DFT results

PtCrO4 (space group #109) was studied in DFT (r2SCAN), where its crystal density equals 8.46 g/cm³, its E_compound − E_competing phases equals -3 meV/atom, its cohesive energy (E_coh) equals 4.83 eV/atom and its total DOS at the Fermi energy equals 0.31 per eV per atom.
Within DFT (r2SCAN), Mn5Fe2S8 (space group #8) is found to have a total magnetic moment per atom of 1.00 μB per atom.
Zr3V3C (1 1 1) (space group #227) was studied in DFT (PBEsol), where its surface energy per unit area equals 2.07 J m⁻².
TaNbSi2N6 (space group C2/c) was studied in DFT (r2SCAN), where its average volume per atom equals 11.6 A^3/atom.
O3-NaRhO2 was studied in DFT (r2SCAN), where its heat of formation equals -1.35 eV/atom.
Within r2SCAN+U, CuTi2MoO6 (space group #14) (remark: the magnetic order is undecided) is found to have a total magnetic moment per atom of 0.00 μB per atom.
Cu2ZrO4 (space group #88) was studied in DFT (r2SCAN), where its average volume per atom equals 10.2 A^3/atom.
ZrTiVO6 (space group #29) was studied in r2SCAN+U, where its E_compound − E_competing phases equals 5 meV/atom.
TcTe2O6 (space group I4cm) was studied in hybrid DFT (HSE06), where its total magnetic moment per atom equals 0.00 μB per atom.
Within the learned potential PET-OMATPES, at its own relaxed structure and not DFT's, SrCoSc2S6 (space group #8) is found to have a mean atomic volume of the MLFF-optimized structure of 19.84 A^3/atom, a MLIP formation energy (MLIP-relaxed structures) of -1.666 eV/atom and an energy relative to competing phases from a machine-learning potential at its own optimized geometries of 79 meV/atom.
Li2In3Bi3 (10-14) (space group #160) was studied in DFT (r2SCAN), where its surface energy per unit area equals 0.34 J m⁻².
Zn3VO5 (space group #88) was studied in r2SCAN+U, where its average volume per atom equals 11.3 A^3/atom.
Within r2SCAN+rVV10, Bi2ZnZrO6 (space group Cmc21) is found to have an average volume per atom of 13.5 A^3/atom.
Ba3CaGeN4 (space group #9) was studied in DFT (r2SCAN), where its crystal density equals 5.14 g/cm³, its E_compound − E_competing phases equals -9 meV/atom and its cohesive energy (E_coh) equals 4.26 eV/atom.
Within r2SCAN+rVV10, SiOS (space group #24) is found to have a total magnetic moment per atom of 0.00 μB per atom.
Within DFT (r2SCAN), DyZr3N2 (space group #15) is found to have an average volume per atom of 16.9 A^3/atom.